With LAK on r²SCAN geometries, we obtain for AlAs:Ge (F-43m, N_Ge = 6.8×10²⁰ cm⁻³, 3.12% of As sites) (neutral dopants in a periodic supercell, undoped r2SCAN lattice parameters, without SOC) (remark: not checked against measurements) a fraction of the conduction band edge state on germanium of 1.0 % and a minority-spin CBM minus majority-spin CBM of 0.000 eV.
Calculations on Ge-substituted InAlP₂ (P-4m2, 12.5% of the In sublattice, dopant concentration 1.4×10²¹ cm⁻³) (ordered alloy supercell, periodic charge-neutral doping, pristine r2SCAN lattice constants, SOC not included) with TASK on r²SCAN geometries (remark: not checked against measurements) yield a fraction of the conduction band edge state on germanium of 11 % and a minority-spin CBM minus majority-spin CBM of 0.077 eV.